{"compound": "magnesium monoxide", "system": "lithium-for-magnesium substitution next to a magnesium vacancy, charge -1, spin 1, approx. C2v", "method": "PBEsol on HSE06 geometries", "net spin magnetization summed over all Li sites [electrons]": -0.01, "net spin magnetization summed over all Mg sites [electrons]": -0.01, "net spin magnetization summed over all O sites [electrons]": 2.02}